formula; symmetry; system; theory; remark; bulk elastic modulus [GPa]
NiAs₂ (nickel diarsenide); Fm3̄m, No. 225; -; MACE-MPA-0 (machine-learned potential); -; 120
ordered AlP₀.₂₅As₀.₇₅; Cm, No. 8; -; DFT-PBE; -; 71
Ge₂HfO₈Zr; I4̄, No. 82; -; MACE-MPA-0 (machine-learned potential); -; 210
2H-CuScO2; P63/mmc; -; MACE-MPA-0 (machine-learned potential); -; 139
SnGeS2; R-3m; -; SevenNet-l3i5 (machine-learned potential); -; 59
HfTiGe2; Pmma; -; MACE-MPA-0 (machine-learned potential); -; 129
Zr2PtNi; P4/mmm; -; EAM (force field); doubtful: it relaxed to a cell whose proportions differ from the given one's by over 8%; 137
FH₂Sc; P4/mmm, No. 123; in the InH₂F lattice; DFT-PBE; -; 46
hafnium molybdenum carbide Hf₂Mo₃C₅; R3̄m, No. 166; -; PET-MAD-S 1.6 (machine-learned potential); -; 270
A15 Nb₃Si; -; -; PET-OMat-S (machine-learned potential); -; 173
hafnium cadmium tin carbide Hf₄CdSnC₂; P6̄m2, No. 187; -; SevenNet-l3i5 (machine-learned potential); -; 111
B₄N₃P; P3m1, No. 156; -; PET-OMat-S (machine-learned potential); -; 259
ordered Ga₀.₅Al₀.₅N; R3̄m, No. 166; -; DFT (LDA); -; 257
FeGe₂NiO₆; R3̄, No. 148; -; MACE-MPA-0 (machine-learned potential); not the ground state; 115
InS (indium monosulfide); Fm3̄m, No. 225; -; DFT-PBE; -; 58
BaHfO₆SnSr; P4/nmm, No. 129; -; SevenNet-0 (machine-learned potential); -; 151